First-principles data

Task: estimate the DFT (r2SCAN) result for MgHf2TiN4 in Imma.
Answer: calculated band gap 0.00 eV

Task: estimate the DFT (r2SCAN) result for TiMo₂Ga₂ in P4/mbm.
Answer: calculated band gap 0.00 eV

Experiment gives BaO (Fm-3m) a band gap of 4.2 eV (single crystal).
Task: estimate the hybrid DFT (HSE06) result for rock-salt BaO in Fm-3m.
Answer: calculated band gap 3.32 eV

Q: What does hybrid DFT (HSE06) give for NaSrMnH₆ in F4̄3m?
A: The calculated band gap is 2.71 eV.

Q: What does hybrid DFT (HSE06) give for TiMo₂S₄ in C2/m?
A: The calculated band gap is 0.30 eV.

Task: estimate the r2SCAN+U+rVV10 result for LiTiI₄ in P2/m.
Answer: calculated band gap 1.69 eV

Task: estimate the hybrid DFT (HSE06) result for C15H10O2 in P-1.
Answer: calculated band gap 2.74 eV

Task: estimate the hybrid DFT (HSE06) result for SnNbI₆ in C2/m.
Answer: calculated band gap 0.86 eV

Q: What does DFT (r2SCAN) give for Ta₃Ni₂₀B₆ in Fm3̄m?
A: The calculated band gap is 0.00 eV.

Task: estimate the hybrid DFT (HSE06) result for Tl2AgCuI4 in I-42m.
Answer: calculated band gap 1.80 eV

Q: What does hybrid DFT (HSE06) give for AgReF₆ in R3̄?
A: The calculated band gap is 1.66 eV.

Task: estimate the DFT (r2SCAN) result for CaMgAu₂ in R3̄m.
Answer: calculated band gap 0.00 eV

Experimentally, OsP4 (P-1) has a band gap of 0.6 eV (h, triclinic, powder, 450 to 500 K, thermal gap, twice the resistivity activation energy, resistivity vs temperature).
Task: estimate the hybrid DFT (HSE06) result for beta-osmium tetraphosphide in P1̄.
Answer: calculated band gap 1.99 eV

Q: What does hybrid DFT (HSE06) give for CaAg₂NiF₆ in Pmmn?
A: The calculated band gap is 3.57 eV.

Task: estimate the GW (G₀W₀@r2SCAN) result for V₂WO₈ in Cm.
Answer: calculated band gap 2.73 eV

Q: What does hybrid DFT (HSE06) give for Sr2ErRuO6 in P21/c (remark: 4f levels left out)?
A: The calculated band gap is 2.35 eV.